Calculated properties

compound	system	functional	remark	result
elementary step Al(dmap)(CH3)2* → Al(CH3)2* + dmap* on Ni2Al3(10-11) (Al termination)	dmap: 1-dimethylamino-2-propoxide	rev-vdW-DF2	this method puts whole depositions too far uphill	surface reaction energy ΔE, each adsorbate in its own cell -0.32 eV
splitting of CHC(O)CO* into co-products CHCO* and CO* on the (100) face of iridium	-	rev-vdW-DF2	not checked against measurements	surface reaction energy ΔE, each adsorbate in its own cell -1.41 eV
reaction Cu(P(CH3)3)(acac)* → Cu(P(CH3)3)* + acac* on Al/Cu-terminated η2-CuAl(001) (axes b < c < a)	acac: acetylacetonate	RPBE//rev-vdW-DF2	this method puts whole depositions too far uphill	surface reaction energy ΔE, each adsorbate in its own cell -0.96 eV
elementary step HCOOH* → CHOH* + O* on Cl-covered Ru(0001) with 5.9 preadsorbed Cl atoms per nm²	A = 1.02 nm²	optB88-vdW//rev-vdW-DF2	not checked against measurements; an adsorbed state may be short-lived	surface reaction energy ΔE, each adsorbate in its own cell 0.18 eV
bare Ge(001)-2×1 surface	reaction Al(CH3)3(g) → Al(CH3)2* + CH3* (dissociative adsorption; the two halves go to the two atoms of one dimer) at whichever two nearby dimer atoms give the lowest path (bare Ge and bare Ge), surface supercell of 2.56 nm²	RPBE//r2SCAN+rVV10	not checked against measurements	reaction energy from separated reactants to product -0.76 eV
hydroxylated monoclinic HfO2(-111), with 2.3 terminal OH and 2.3 bridging OH per nm²	reaction O-H* + NbCl5 → O-NbCl4* + HCl (first ligand exchange), 1.31 nm² cell	r2SCAN+rVV10	not checked against measurements; a surface atom is also pulled from its site; other bonds change too	energy of reaction ΔEr (reactants and products both separated) -1.62 eV; desorption energy E_des of the gaseous product 0.70 eV
amorphous porous organosilicate (SiCOH) with a 2:3 molar ratio of methyl groups to silicon (Si27C18O45H54 structural model)	reaction Si-O + CH3OH → Si-OCH3 + H-O of one molecule with one Si-O bond, site selected as typical, Si–O distance 1.62 Å, first shell of 3 O and 1 C for the attacked Si and 2 Si for the leaving O, Si–O–Si = 150°	rev-vdW-DF2 on r2SCAN+rVV10 geometries	the same calculation in r2SCAN+rVV10 missed its lab check on reaction energies; the glass is a bond-switching model	ΔE_rxn (vs. free molecule + empty glass, negative = favourable) 0.17 eV
CH2C(O)O* → CHC(O)O* + H* on Pt(111)	-	RPBE//rev-vdW-DF2	not checked against measurements	surface reaction energy ΔE, each adsorbate in its own cell -0.21 eV
the reaction Al(CH3O)(CH3)* → Al(CH3)* + CH3O* on Al-terminated D023-ZrAl3(110)	-	optB88-vdW//rev-vdW-DF2	this method puts whole depositions too far uphill	surface reaction energy ΔE, each adsorbate in its own cell 0.21 eV
reaction Al(dmap)* → Al* + dmap* on Al/Cu-terminated θ-CuAl2(101)	dmap: 1-dimethylamino-2-propoxide	rev-vdW-DF2	this method puts whole depositions too far uphill	surface reaction energy ΔE, each adsorbate in its own cell 0.37 eV
non-crystalline Si3N4 with surface concentrations [NH2] = 4.3 nm⁻² and [NH] = 4.3 nm⁻²	etch step (*N)3Si(NH2) + HF(g) + HF(g) → (*N)3SiF + HF(g) + NH3(g) (HF replacing NH2, with a second HF as the proton's relay), at the Si atom initially coordinated to four N atoms at 1.72, 1.75, 1.77 and 1.77 Å, breaking the 1.72 Å bond, 1.16 nm² supercell	HSE06-D3(BJ)//r2SCAN+rVV10	not checked against measurements; its edge-sharing tetrahedra may be unusually reactive; one patch of a glass that a learned potential made; one site of one small amorphous model; the surface is metastable, as it has a lower form	energy of reaction for infinitely separated reactants and products -0.95 eV; ΔE (separated reactants → adsorbed products) -1.85 eV; ΔE_des for removal of both gas-phase products 0.90 eV
NH3* + I* → NH2* + HI* on the Si-terminated HfSi(210) surface (b < c < a)	-	optB88-vdW//rev-vdW-DF2	not checked against measurements	surface reaction energy ΔE, each adsorbate in its own cell 1.57 eV
CHCNH2* → CHCNH* + H* on Co/Si-terminated CoSi2(110)	-	rev-vdW-DF2	not checked against measurements	surface reaction energy ΔE, each adsorbate in its own cell 0.45 eV
otherwise H-covered Ge(001)-2×1	reaction Si2H6(g) → SiH3* + SiH3* (dissociative adsorption; SiH3 goes to the Ge atom and SiH3 to the B atom) at the two atoms of one dimer (bare Ge and bare B), 2.56 nm² cell	HSE06-D3(BJ)//r2SCAN+rVV10	not checked against measurements; its electronic state is in doubt	reaction energy from separated reactants to product -1.89 eV
CHCHC* → C2H2* + C* on Al-terminated NiAl(100)	-	RPBE//rev-vdW-DF2	not checked against measurements	surface reaction energy ΔE, each adsorbate in its own cell -0.83 eV
the reaction CH3OH* → CH2OH* + H* on Rh(111) precovered with 1.9 acac per nm²	1.57 nm² cell, acac: acetylacetonate	r2SCAN+rVV10//rev-vdW-DF2	not checked against measurements; the slab's lower magnetic state isn't used	surface reaction energy ΔE, each adsorbate in its own cell 0.13 eV
H/Si(100)-(2×1) with H-Si-Si-H dimers	etch step (*Si)2(*SiH)SiH + OH(g) → (*Si)2(*SiH)Si• + H2O(g) (OH• taking H), in-plane cell area of 1.18 nm²	HSE06-D3(BJ)//r2SCAN+rVV10 with a ωB97M-V cluster correction	not checked against measurements	energy of reaction for infinitely separated reactants and products -1.73 eV; ΔE (separated reactants → adsorbed products) -1.94 eV; desorption energy of the gas-phase product 0.21 eV
bare RuAl(110)	etch step CF4(g) → CF3 (on 2 Ru) + F (on 1 Al and 1 Ru) (CF4 breaking its C-F bond), 1.00 nm² cell	r2SCAN+rVV10	not checked against measurements; its electronic state is in doubt; r2SCAN+rVV10's magnetism here may be an artefact	reaction energy relative to the separated reactants -1.40 eV
Hf(NH3)F3* fragmentation step giving HfF3* + NH3* on a HfN(100) slab with an Hf/N mixed termination	-	rev-vdW-DF2	this method puts whole depositions too far uphill	surface reaction energy ΔE, each adsorbate in its own cell -0.14 eV
reaction Ti(N(CH3)2)2Cl2* + Si* → Ti(N(CH3)2)2Cl* + SiCl* on Si/Ti-terminated Ti5Si3(0001)	-	RPBE//rev-vdW-DF2	this method puts whole depositions too far uphill; the program warned about an electronic state	surface reaction energy ΔE, each adsorbate in its own cell 0.01 eV
fragmentation of surface-bound SiH3SiH2 into SiH3 and SiH2 adsorbates on Si-terminated Mo3Si(110) after preadsorption of 4.4 × 10¹⁴ Cl atoms/cm²	A = 1.35 nm²	RPBE//rev-vdW-DF2	not checked against measurements; the layer rearranges into a higher form than its reference, and a lower one may exist; an adsorbate has partly split; an adsorbed state may be short-lived	surface reaction energy ΔE, each adsorbate in its own cell -0.44 eV
glassy MgSiO3	reaction Mg-O + NH3 → Mg-NH2 + H-O of one molecule with one Mg-O bond, search over bonds of this kind, lowest result	r2SCAN+rVV10	this method missed its lab check on reaction energies; a learned potential made the glass; the search is unsure in glasses with a metal; the attacked bond doesn't fully break	ΔE_rxn (vs. free molecule + empty glass, negative = favourable) -0.56 eV
the reaction CH3C(CH2)O* → CH3C(CH)O* + H* on W(110)	-	RPBE//rev-vdW-DF2	not checked against measurements	surface reaction energy ΔE, each adsorbate in its own cell -0.55 eV
CHNH2* → CNH2* + H* on the Si-terminated Mo5Si3(110) surface	-	rev-vdW-DF2	not checked against measurements	surface reaction energy ΔE, each adsorbate in its own cell -0.44 eV